Calculated properties

Mg6Se5S (P-62m) by r²SCAN => D_calc 3.949 g/cm3, nearest-neighbor distance averaged over all atoms 2.683 Å, a 6.606 Å, lattice parameter c 6.372 Å, average distance from Se to its 6 nearest neighbors 2.730 Å, average distance from S to its 6 nearest neighbors 2.659 Å